Computed values

2H-aluminum nitride, B–C defect pair (B_Al–C_N), charge -1, Cs symmetry, local vibrational mode: the only one, shared by the defect's B and C by r2SCAN (remark: may lie within the host's longitudinal optical band) -> ¹²C→¹³C isotope shift of the harmonic frequency for the defect's C atom -12.8 cm⁻¹, isotopic shift Δν in the harmonic approximation (¹⁰B relative to ¹¹B at the B atom of the defect) 17.2 cm⁻¹